## AbA/CaC/BcB/CaC/AbA stacking of 5-layer MoSe2, sites lettered from the bottom, anions in capitals
optB86b-vdW results
remark: not checked against measurements
lattice constant (fixed at the monolayer value): 3.291 angstrom
electrostatic potential offset between vacuum plateaus (top minus bottom): 0.0 mV
out-of-plane 2D polarisation (positive upwards): 0.000 pC/m

## AbA–BcB–CaC–BcB–CaC–AbA-stacked 6-layer WS2 slab, sites lettered from the bottom, anions in capitals
rev-vdW-DF2 results
remark: not checked against measurements
lattice constant (fixed at the monolayer value): 3.170 angstrom
electrostatic potential offset between vacuum plateaus (top minus bottom): -183.1 mV
out-of-plane 2D polarisation (positive upwards): -1.621 pC/m

## α-In2Se3-prototype In2S3 bilayer (top layer fourfold side down, bottom layer fourfold side up) sliding from AcBbA BcCaB to AcBbA CaAbC, at +4% biaxial strain, sites lettered from the bottom, anions in capitals
optB86b-vdW results
remark: not checked against measurements
lattice parameter fixed to that of the isolated monolayer at the same strain: 4.038 angstrom
change in the electrostatic potential step (top vacuum minus bottom vacuum): -115.9 mV
switchable out-of-plane polarization P_2D (half the absolute change in dipole per area): 0.513 pC/m
τ_max for interlayer sliding: 443 MPa
monolayer (1L) 2D stiffness C11: 59.5 N/m
monolayer (1L) 2D stiffness C12: 21.6 N/m

## WSSe (S-W-Se upward) sliding atop WSSe (Se-W-S upward) from AbA BcB to AbA CaC stacking, at -2% biaxial strain, sites lettered from the bottom, anions in capitals
rev-vdW-DF2 results
remark: not checked against measurements
lattice parameter fixed to that of the isolated monolayer at the same strain: 3.169 angstrom
change in the electrostatic potential step (top vacuum minus bottom vacuum): 133.6 mV
switchable out-of-plane polarization P_2D (half the absolute change in dipole per area): 0.592 pC/m
monolayer (1L) 2D stiffness C11: 160.3 N/m
monolayer (1L) 2D stiffness C12: 30.1 N/m

## bilayer of GaSe-type GaInSe2 (Se-In-Ga-Se from the bottom) on ZrSe2 sliding from AbC AccA to AbC BaaB stacking, sites lettered from the bottom, anions in capitals, strained to a common lattice
rev-vdW-DF2 results
remark: not checked against measurements
a: 3.834 angstrom
change in the electrostatic potential step (top vacuum minus bottom vacuum): -85.7 mV
switchable out-of-plane polarization P_2D (half the absolute change in dipole per area): 0.379 pC/m

## a bilayer of GaSe-type Ga2SSe (Se-Ga-Ga-S from the bottom) on GaSe sliding from AbbA BccB to AbbA CaaC stacking, sites lettered from the bottom, anions in capitals, strained to a common lattice
r2SCAN+rVV10 results
remark: not checked against measurements
a: 3.706 angstrom
ε_biax(GaSe layer): -1.19 %
biaxial strain of the GaSe-type Ga2SSe (Se-Ga-Ga-S from the bottom) layer: 1.15 %
magnitude of the electrostatic potential step across a lone GaSe-type Ga2SSe layer on this lattice: 0.219 V
change in the electrostatic potential step (top vacuum minus bottom vacuum): 35.6 mV
switchable out-of-plane polarization P_2D (half the absolute change in dipole per area): 0.157 pC/m

## 4-layer GaSe slab in the AbbA/CaaC/AbbA/BaaB stacking order, sites lettered from the bottom, anions in capitals
optB86b-vdW results
remark: not checked against measurements
lattice constant (fixed at the monolayer value): 3.773 angstrom
electrostatic potential offset between vacuum plateaus (top minus bottom): 0.4 mV
out-of-plane 2D polarisation (positive upwards): 0.004 pC/m

## a bilayer of ZrSSe (S-Zr-Se from the bottom) on ZrSe2 sliding from AbC AcB to AbC BaC stacking, sites lettered from the bottom, anions in capitals, strained to a common lattice
rev-vdW-DF2 results
remark: not checked against measurements
a: 3.740 angstrom
change in the electrostatic potential step (top vacuum minus bottom vacuum): -97.5 mV
switchable out-of-plane polarization P_2D (half the absolute change in dipole per area): 0.432 pC/m

## parallel bilayer of CdI2-type CaBr2 sliding from AbC AbC to AbC BcA stacking, sites lettered from the bottom, anions in capitals
rev-vdW-DF2 results
remark: not checked against measurements
lattice constant (fixed at the monolayer value): 4.216 angstrom

## bilayer of GaSe-type GaInSe2 (Se-Ga-In-Se from the bottom) on GaSe-type GaInSe2 (Se-In-Ga-Se from the bottom) sliding from AbbA BaaB to AbbA CbbC stacking, sites lettered from the bottom, anions in capitals
r2SCAN+rVV10 results
remark: not checked against measurements
lattice constant (fixed at the monolayer value): 3.873 angstrom
magnitude of the electrostatic potential step across a lone GaSe-type GaInSe2 layer on this lattice: 0.255 V
interlayer binding energy (in AbbA CbbC stacking): 14.72 meV/Å²

## WSe2, 6 layers, AbA/CaC/BcB/CaC/AbA/BcB stacking, sites lettered from the bottom, anions in capitals
LDA results
remark: not checked against measurements
lattice constant (fixed at the monolayer value): 3.252 angstrom
electrostatic potential offset between vacuum plateaus (top minus bottom): -65.4 mV
out-of-plane 2D polarisation (positive upwards): -0.579 pC/m

## ZrSSe/ZrS2 heterobilayer (ZrSSe on top, ordered Se-Zr-S from the bottom) under interlayer sliding from AbC AcB to AbC BaC stacking, sites lettered from the bottom, anions in capitals, strained to a common lattice
optB86b-vdW results
remark: not checked against measurements
a: 3.680 angstrom
change in the electrostatic potential step (top vacuum minus bottom vacuum): -133.0 mV
switchable out-of-plane polarization P_2D (half the absolute change in dipole per area): 0.589 pC/m

## 0°-aligned CdCl2-on-ZrSe2 heterobilayer shifting laterally from AbC AbC to AbC BcA registry, sites lettered from the bottom, anions in capitals, strained to a common lattice
r2SCAN+rVV10 results
remark: not checked against measurements
a: 3.798 angstrom
ε_biax(ZrSe2 layer): 0.19 %
ε_biax(CdCl2 layer): -0.37 %
change in the electrostatic potential step (top vacuum minus bottom vacuum): -40.2 mV
switchable out-of-plane polarization P_2D (half the absolute change in dipole per area): 0.178 pC/m
interlayer binding energy per unit area in AbC AbC stacking: 13.71 meV Å⁻²

## bilayer of BiTeCl (Cl-Bi-Te from the bottom) on BiTeCl (Te-Bi-Cl from the bottom) sliding from AbC AcB to AbC BaC stacking, sites lettered from the bottom, anions in capitals
r2SCAN+rVV10 results
remark: not checked against measurements
lattice constant (fixed at the monolayer value): 4.247 angstrom
lone-BiTeCl-layer potential step magnitude on this lattice: 0.980 V
change in the electrostatic potential step (top vacuum minus bottom vacuum): 119.4 mV
switchable out-of-plane polarization P_2D (half the absolute change in dipole per area): 0.529 pC/m
interlayer cohesive energy: 12.16 meV Å⁻²
sliding barrier ΔE: 25.73 meV per unit cell

## antiparallel bilayer of Bi2Se3 sliding from AbCaB CbAcB to AbCaB AcBaC stacking, sites lettered from the bottom, anions in capitals
optB86b-vdW results
remark: not checked against measurements
lattice constant (fixed at the monolayer value): 4.131 angstrom
change in the electrostatic potential step (top vacuum minus bottom vacuum): -48.4 mV
switchable out-of-plane polarization P_2D (half the absolute change in dipole per area): 0.214 pC/m
monolayer (1L) 2D stiffness C11: 65.8 N/m
monolayer (1L) 2D stiffness C12: 17.8 N/m

## bilayer of boron phosphide on WSSe (Se-W-S from the bottom) sliding from AbA Ba to AbA Cb stacking, sites lettered from the bottom, anions in capitals, strained to a common lattice
optB86b-vdW results
remark: not checked against measurements
a: 3.221 angstrom
change in the electrostatic potential step (top vacuum minus bottom vacuum): 156.6 mV
switchable out-of-plane polarization P_2D (half the absolute change in dipole per area): 0.693 pC/m

## HfSSe/HfSe2 heterobilayer (HfSSe on top, ordered Se-Hf-S from the bottom) under interlayer sliding from AbC AcB to AbC BaC stacking, sites lettered from the bottom, anions in capitals, strained to a common lattice
LDA results
remark: not checked against measurements
a: 3.645 angstrom

## bilayer of α-In2Se3-type In2Te3 (fourfold side up) on α-In2Se3-type In2Te3 (fourfold side down) sliding from AbBcA BcAaB to AbBcA CaBbC stacking, sites lettered from the bottom, anions in capitals
r2SCAN+rVV10 results
remark: not checked against measurements; a layer's own planes slip at some shifts, so it may keep its form only by symmetry
lattice constant (fixed at the monolayer value): 4.324 angstrom
interlayer binding energy (in AbBcA BcAaB stacking): 17.00 meV/Å²
peak interlayer shear stress (out of AbBcA BcAaB stacking): 396 MPa

## bilayer of H-MoSeTe (Te-Mo-Se from the bottom) on H-MoSeTe (Se-Mo-Te from the bottom) sliding from AbA BcB to AbA CaC stacking, sites lettered from the bottom, anions in capitals
r2SCAN+rVV10 results
remark: not checked against measurements
lattice constant (fixed at the monolayer value): 3.418 angstrom
magnitude of the electrostatic potential step across a lone H-MoSeTe layer on this lattice: 0.788 V
change in the electrostatic potential step (top vacuum minus bottom vacuum): 59.4 mV
switchable out-of-plane polarization P_2D (half the absolute change in dipole per area): 0.263 pC/m
interlayer cohesive energy: 20.70 meV Å⁻²
sliding barrier ΔE: 14.48 meV per unit cell

## bilayer of WSiGeN4 (N-Ge-N-W-N-Si-N from the bottom) on WSiGeN4 (N-Si-N-W-N-Ge-N from the bottom) sliding from AbBcBbA BcCaCcB to AbBcBbA CaAbAaC stacking, sites lettered from the bottom, anions in capitals
r2SCAN+rVV10 results
remark: not checked against measurements
lattice constant (fixed at the monolayer value): 2.945 angstrom
lone-WSiGeN4-layer potential step magnitude on this lattice: 0.501 V
change in the electrostatic potential step (top vacuum minus bottom vacuum): -183.8 mV
switchable out-of-plane polarization P_2D (half the absolute change in dipole per area): 0.814 pC/m
interlayer cohesive energy: 27.77 meV Å⁻²
sliding barrier ΔE: 15.49 meV per unit cell

## a bilayer of SnSSe (S-Sn-Se from the bottom) on SnS2 sliding from AbC AcB to AbC BaC stacking, sites lettered from the bottom, anions in capitals, strained to a common lattice
optB86b-vdW results
remark: not checked against measurements
a: 3.709 angstrom
change in the electrostatic potential step (top vacuum minus bottom vacuum): -49.9 mV
switchable out-of-plane polarization P_2D (half the absolute change in dipole per area): 0.221 pC/m

## bilayer of GaSe-type Ga2SeTe (Se-Ga-Ga-Te from the bottom) on GaSe-type Ga2SeTe (Te-Ga-Ga-Se from the bottom) sliding from AbbA BaaB to AbbA CbbC stacking, sites lettered from the bottom, anions in capitals
rev-vdW-DF2 results
remark: not checked against measurements
lattice constant (fixed at the monolayer value): 3.945 angstrom

## stack of α-In2Se3 (fourfold side up), α-In2Se3 (fourfold side down) and α-In2Se3 (fourfold side down) (bottom to top) in AcBbA CaAbC BcCaB stacking, sites lettered from the bottom, anions in capitals
optB86b-vdW results
remark: not checked against measurements
lattice constant (fixed at the monolayer value): 4.047 angstrom

## an α-In2Se3-type monolayer of AlInS3 (S-Al-S-In-S from the bottom), relaxed from a polar start, fourfold metal below and sixfold above
LDA results
remark: not checked against measurements; another form is lower than the polar one
a: 3.702 angstrom
height difference h between the uppermost and lowermost atomic planes: 6.02 angstrom
middle anion height relative to the mean metal height, up positive: 0.254 angstrom
out-of-plane 2D polarisation (positive upwards): -16.21 pC/m
step in the planar-averaged electrostatic potential, upper vacuum minus lower: -1.831 V